Calculated properties

crystal & space group & system & method & remark & result \\
\hline
NiAl & Pm-3m & S trapped at a vacancy of Al, S next to 8 Ni and 6 Al & DFT (r2SCAN) & - & energy quantum of the softest of the three localised sulfur vibrations with the host held fixed 9 meV; S LVM energy (middle of 3 modes, fixed host) 9 meV; highest vibrational mode energy ħω of S (host atoms fixed) 9 meV \\
the reaction CH2CH* → CH2* + CH* on Ni/Si-terminated NiSi(111) & - & - & harmonic transition-state theory on optB88-vdW//rev-vdW-DF2 & the same calculation in rev-vdW-DF2 missed its lab check on barriers; the barrier may be too low, as DFT didn't follow the whole path & log10 k$_{fwd}$ (s⁻¹) at 200 °C -6.7; log10 k$_{fwd}$ (s⁻¹) at 300 °C -3.2; log10 k$_{fwd}$ (s⁻¹) at 400 °C -0.7; log10 of the reverse rate constant in s⁻¹ at 300 °C, per site at unit coverages -0.5 \\
lone rhodium adatom at an A step on Rh(111) whose edge has germanium in every second site & - & - & DFT (PBEsol) & the same calculation in r2SCAN+rVV10 missed its lab check on barriers; the adatom is metastable, as it's lower once it enters or rearranges the surface; the added element's arrangement is assumed & upper-terrace surface diffusion activation energy, hop mechanism 0.151 eV; barrier to adatom hopping along the ascending step edge, on the lower terrace side 0.754 eV; interlayer hopping barrier E$_a$, upper step edge → lower terrace 0.768 eV; step-edge (Ehrlich–Schwoebel) barrier for interlayer hopping, descent saddle minus terrace saddle 0.358 eV; step-descent barrier by exchange, from the upper step edge 0.068 eV; Ehrlich-Schwoebel (ES) barrier, exchange mechanism, as descent saddle minus terrace saddle -0.343 eV \\
Ti_Zr in free-standing monolayer 1T-ZrS$_2$ & - & - & dielectric-dependent range-separated hybrid r2SCAN & the defect holds the carrier little better than the perfect sheet does; no stable state was found at the charge between them; such values missed their lab check & (+2/0) transition level above the valence band 0.40 eV; (+2/0) transition level below the conduction band 2.46 eV; vacuum-referenced (+2/0) charge transition level -7.11 eV \\
monoclinic ZrO2 & P21/c & F on O's site, in its lowest form at each charge & HSEsol & not checked against measurements & relaxation volume of the defect with charge 0 2.6 Å3 \\
(0001) face of 4H-SiC with a single hydrogen atom on every outermost silicon & - & reaction Mo(CO)6 → Mo(CO)5* + CO, in-plane cell area 0.98 nm², pressure of the gas 10 Pa & transition-state theory on rev-vdW-DF2//r2SCAN+rVV10 & this method missed its lab check on sticking probabilities; on the hexagonally stacked one of this polytype's two terraces; the saddle may be that of another motion & Arrhenius activation energy E$_a$ with the adsorbed state as initial state, T = 250 °C 1.57 eV; log10[k(250 °C)/s⁻¹] for the adsorbed precursor state reacting -1.3; log10 of the reverse rate constant in s⁻¹ at 250 °C 7.1; decadic logarithm of the reaction probability per incident molecule at 250 °C -16.1 \\
the reaction NH2* → NH* + H* on Al-terminated RuAl(100) & - & - & harmonic transition-state theory on r2SCAN+rVV10//rev-vdW-DF2 & the same calculation in rev-vdW-DF2 missed its lab check on barriers & log10 k$_{fwd}$ (s⁻¹) at 200 °C -1.6; log10 k$_{fwd}$ (s⁻¹) at 300 °C 0.9; log10 k$_{fwd}$ (s⁻¹) at 400 °C 2.8; log10 of the reverse rate constant in s⁻¹ at 300 °C, per site at unit coverages 6.7 \\
amorphous RuO$_2$ film on Ru(0001) bearing 3.8 OH/nm² (model of the native oxide on Ru) & - & reaction MoCl5 → MoCl4* + Cl* at a full inhibitor layer of bis(dimethylamino)dimethylsilane (bound by SiMe2(NMe2)2 + H* → SiC4H12N* + C2H7N; 1.9 per nm²), in-plane cell area 1.57 nm², pressure of the gas 10 Pa & transition-state theory on r2SCAN+rVV10 & not checked against measurements; from a constrained structure, not a true saddle; one patch of a glass that a learned potential made; other bonds change too; with estimated vibrations & log10 of the reverse rate constant in s⁻¹ at 400 °C 10.2 \\
interstitial O$_2$ molecule in amorphous In-Ga-Zn oxide (In:Ga:Zn = 1:1:4) & - & at a void-edge site hosting molecular O$_2$ (S = 1) at q = 0, neither O coordinated to a metal & DFT (r2SCAN) & a learned potential made the glass; not checked against measurements, and a related check on crystals missed; one site in one model & (0/-1) acceptor level below the conduction band 0.54 eV \\
gaseous Al(iPr) & - & name: isopropylaluminium & ωB97M-V//ωB97X-D3(BJ) & - & 2S+1 (ground state) 1 \\
TiN(111) + 1 ML O (next-layer N sites) + 1/3 ML H (on O) & - & reaction O-H* + Ru(EtCp)2 → O-Ru(EtCp)* + EtCpH (Ru(EtCp)2 = bis(ethylcyclopentadienyl)ruthenium) at a full inhibitor layer of trimethoxy(propyl)silane (bound by Si(nPr)(OMe)3 + H* → SiC5H13O2* + CH4O; 1.8 per nm²), lateral cell area: 1.62 nm² & r2SCAN+rVV10 & not checked against measurements & E(separated products) − E(separated reactants) 1.73 eV \\
corundum (alumina) & - & interstitial zinc (Zn$_{i}$), defects of charge +2 at 1 × 10²⁰ cm⁻³, no scattering by free electrons or holes & PBEsol (partly with r2SCAN force constants) + T-matrix and Boltzmann transport & the same calculation in r2SCAN missed its lab check on dopants that give free carriers; the defect's scattering is probably a little low & average inverse relaxation time for phonon-defect scattering at 2 THz 1.7 ns⁻¹; average inverse relaxation time for phonon-defect scattering at 3 THz 11 ns⁻¹; average inverse relaxation time for phonon-defect scattering at 4 THz 190 ns⁻¹; average inverse relaxation time for phonon-defect scattering at 6 THz 170 ns⁻¹; average inverse relaxation time for phonon-defect scattering at 8 THz 190 ns⁻¹; average inverse relaxation time for phonon-defect scattering at 12 THz 200 ns⁻¹ \\
gas-phase dissociative ionization e⁻ + Sc(MeCp) → Sc + MeCp⁺ + 2 e⁻ & - & - & r2SCAN-D4//ωB97X-D3(BJ) & not checked against measurements; a ground state's spin is unsure & 0 K thermochemical threshold energy 11.68 eV \\
YPd$_2$Si$_2$ & I4/mmm, No. 139 & - & DFT (PBEsol) & not checked against measurements & A$_{FS}$ (sum of spin-up and spin-down) 27.9 Å⁻²; mean Fermi velocity v$_F$ 6.59 ×10⁵ m/s; DOS at E$_F$ 0.459 states/(eV atom) \\
Cu3Au-type ZrIr$_3$ & - & - & TASK & not checked against measurements & A$_{FS}$ (sum of spin-up and spin-down) 36.8 Å⁻²; mean Fermi velocity v$_F$ 7.08 ×10⁵ m/s; DOS at E$_F$ 0.570 states/(eV atom) \\
amorphous SiO2 with 4.1 OH per nm² & - & MoF6 adsorbed on a full inhibitor layer of acetic acid (bound by AcOH + OH* → C2H3O2* + H2O; 3.4 per nm²), less one molecule per cell,, 1.45 nm² cell, gas at 10 Pa & transition-state theory on r2SCAN+rVV10 & not checked against measurements; one patch of a glass that a learned potential made; the slab has a lower form; with estimated vibrations & common logarithm of the fraction of sites occupied by the intact molecule at equilibrium at 400 °C, disregarding reactions -10.1 \\